First-principles data

[r2SCAN+rVV10] short-circuited TiN(111)/Hf0.5Zr0.5O2(001)/TiN(111) capacitor with a polar Pca2_1 film and Ti-terminated electrodes, 8 cation planes thick, ordered alloy, rock-salt TiN strained to the film, abrupt single-domain model, polarization relative to cubic fluorite, Al in place of the metal of the electrode's first plane at the top interface, polarized away from the top interface (remark: the same calculation in HSE06 missed its lab check; the film became distorted at an interface): electron barrier (interface that the polarization points away from) = 0.81 eV, electron barrier (interface that the polarization points toward) = 0.37 eV, hole barrier (interface that the polarization points away from) = 3.77 eV, hole barrier (interface that the polarization points toward) = 4.20 eV